{"formula": "Eu2SnO4", "sg": "Pbam", "xc": "r²SCAN", "magnetic moment per atom [μ_B/atom]": 1.98}
{"formula": "MgCo₅Zn₇", "sg": "Imm2, No. 44", "xc": "r²SCAN", "Co-3d N(E_F) per eV per Co atom": 0.36, "Zn-3d N(E_F) per eV per Zn atom": 0.006}
{"formula": "Sr₂UNpO₆", "sg": "P2₁/c, No. 14", "xc": "r2SCAN+U", "magnetic moment per atom [μ_B/atom]": 0.50}
{"formula": "Sr₂MgIrGa₂", "sg": "Ibam, No. 72", "xc": "r²SCAN", "magnitude of C_Q(Mg) [MHz]": 3.79, "frequency of the uppermost Mg NQR line [MHz]": 1.14, "EFG V_zz (Ga) [×10²¹ V/m²]": 5.28, "EFG asymmetry parameter η at the Ga site": 0.35, "magnitude of C_Q(Ga) [MHz]": 21.8, "frequency of the uppermost Ga NQR line [MHz]": 11.1}